Calculated properties

single Pt adatom on the Au(100) surface; DFT-PBEsol (remark: the same calculation in r2SCAN+rVV10 missed its lab check on barriers); adatom migration barrier for hopping in the most favorable direction: 1.299 eV; E_a for exchange with a surface atom: 0.250 eV